TaMg3ON3 [Cm, #8], start: r²SCAN | G0W0 from r2SCAN | least direct gap by G0W0 from r2SCAN 2.29 eV | excess of the least direct gap over the band gap by G0W0 from r2SCAN 0.00 eV
K2P3 [Fmmm, #69] | G0W0 from r2SCAN | least direct gap by G0W0 from r2SCAN 1.94 eV | excess of the least direct gap over the band gap by G0W0 from r2SCAN 0.00 eV
ordered In0.5Ga0.5S [P2_1/m, #11], start: r²SCAN | G0W0 from r2SCAN | least direct gap by G0W0 from r2SCAN 2.54 eV | excess of the least direct gap over the band gap by G0W0 from r2SCAN 0.00 eV
MgAl2SiAs4 [I-4] | G0W0 from r2SCAN | least direct gap by G0W0 from r2SCAN 2.20 eV | excess of the least direct gap over the band gap by G0W0 from r2SCAN 0.03 eV
In2Ga4O9 [C2/m], start: r²SCAN | G0W0 from r2SCAN | least direct gap by G0W0 from r2SCAN 4.24 eV | excess of the least direct gap over the band gap by G0W0 from r2SCAN 0.03 eV
GaLu3O6 [R-3, #148], start: r²SCAN | G0W0 from r2SCAN | least direct gap by G0W0 from r2SCAN 6.37 eV | excess of the least direct gap over the band gap by G0W0 from r2SCAN 0.15 eV
InMgBr3 [R3m, #160] | G0W0 from r2SCAN | least direct gap by G0W0 from r2SCAN 5.47 eV | excess of the least direct gap over the band gap by G0W0 from r2SCAN 0.40 eV
SnCs2As2 [Ibam, #72], start: r²SCAN | G0W0 from r2SCAN | least direct gap by G0W0 from r2SCAN 2.19 eV | excess of the least direct gap over the band gap by G0W0 from r2SCAN 0.27 eV
MoPoTe [Pnma], start: r²SCAN | G0W0 from r2SCAN | least direct gap by G0W0 from r2SCAN 1.08 eV | excess of the least direct gap over the band gap by G0W0 from r2SCAN 0.04 eV
KBaNbO4 [P4/nmm], start: r²SCAN | G0W0 from r2SCAN | least direct gap by G0W0 from r2SCAN 3.62 eV | excess of the least direct gap over the band gap by G0W0 from r2SCAN 0.23 eV
Zr2HS3Cl3 [Cm, #8] | G0W0 from r2SCAN | least direct gap by G0W0 from r2SCAN 3.92 eV | excess of the least direct gap over the band gap by G0W0 from r2SCAN 0.09 eV
BeB2S4 [Pc, #7] | G0W0 from r2SCAN | least direct gap by G0W0 from r2SCAN 4.45 eV | excess of the least direct gap over the band gap by G0W0 from r2SCAN 0.20 eV
VSbO4 [C2/c, #15] | G0W0 from r2SCAN | least direct gap by G0W0 from r2SCAN 3.24 eV | excess of the least direct gap over the band gap by G0W0 from r2SCAN 0.03 eV
HgAs2O6 [P63/mcm], start: r²SCAN | G0W0 from r2SCAN | least direct gap by G0W0 from r2SCAN 3.31 eV | excess of the least direct gap over the band gap by G0W0 from r2SCAN 0.00 eV
CaTiN2 [Pmmn], start: r²SCAN | G0W0 from r2SCAN | least direct gap by G0W0 from r2SCAN 1.98 eV | excess of the least direct gap over the band gap by G0W0 from r2SCAN 0.00 eV
NbGaPb2O6 [Amm2, #38], start: r²SCAN | G0W0 from r2SCAN | least direct gap by G0W0 from r2SCAN 3.70 eV | excess of the least direct gap over the band gap by G0W0 from r2SCAN 0.00 eV
Mg2CaP2 [P-3m1, #164], start: r²SCAN | G0W0 from r2SCAN | least direct gap by G0W0 from r2SCAN 3.65 eV | excess of the least direct gap over the band gap by G0W0 from r2SCAN 1.03 eV
KGeP [P6_3mc, #186], start: r²SCAN | G0W0 from r2SCAN | least direct gap by G0W0 from r2SCAN 1.83 eV | excess of the least direct gap over the band gap by G0W0 from r2SCAN 0.17 eV
Sr2GaTaO6 [I4/m] | G0W0 from r2SCAN | least direct gap by G0W0 from r2SCAN 6.32 eV | excess of the least direct gap over the band gap by G0W0 from r2SCAN 0.00 eV
YPS [Pnma] | G0W0 from r2SCAN | least direct gap by G0W0 from r2SCAN 0.99 eV | excess of the least direct gap over the band gap by G0W0 from r2SCAN 0.04 eV
Ga2Sb2Te5 [P3m1, #156], start: r²SCAN | G0W0 from r2SCAN | least direct gap by G0W0 from r2SCAN 0.91 eV | excess of the least direct gap over the band gap by G0W0 from r2SCAN 0.05 eV
CdSbS2Br [C2/m, #12], start: r²SCAN | G0W0 from r2SCAN | least direct gap by G0W0 from r2SCAN 2.56 eV | excess of the least direct gap over the band gap by G0W0 from r2SCAN 0.02 eV
Bi2Sr4O [I4mm, #107], start: r²SCAN | G0W0 from r2SCAN | least direct gap by G0W0 from r2SCAN 2.04 eV | excess of the least direct gap over the band gap by G0W0 from r2SCAN 0.12 eV
CsNa2NbS4 [I-42m] | G0W0 from r2SCAN | least direct gap by G0W0 from r2SCAN 4.01 eV | excess of the least direct gap over the band gap by G0W0 from r2SCAN 0.00 eV